DFT results

Within RPBE, the (11-3) surface of monoclinic LaPd₃Sb₂ (C2/m, monoclinic) (remark: on (11−3), next to La, Pd and Sb) is found to have a RPBE dissociative adsorption energy of O₂ (adjacent fragments) of -3.66 eV.